First-principles data

crystal  system  method  remark  result
the reaction 3 [AlH(CH3)2]2(g) + 1/2 [ScI3]2(g) → Al3Sc(s) + 3 AlI(g) + 3 H2(g) + 12 CH3(g)  -  ωB97M(2) with measured sublimation enthalpies and rev-vdW-DF2's formation energy of the solid  the same calculation in ωB97M-V missed its lab check  reaction enthalpy ΔH at T = 298 K 27.53 eV
amorphous 1:1:4 indium-gallium-zinc oxide  Zn atom (bonded to 4 O; 3.64 Å from the defect) at an O vacancy holding two H (charge +2; as one H on metal and a hydroxyl; the missing O was bonded to 2 Ga and 1 Zn; nearest metals Ga at 1.8 Å, Zn at 1.9 Å, Ga at 2.0 Å, Ga at 3.2 Å and Ga at 3.4 Å)  r2SCAN  not checked against measurements; a learned potential made the glass; without the cell's charged background, about 0.2 eV higher per unit of positive charge; with the core hole its sign may differ  initial-state ΔBE(Zn 1s) vs. the Zn mean in the defect-free film 0.01 eV; initial-state chemical shift of the Zn 1s XPS binding energy from the same atom's defect-free value 0.08 eV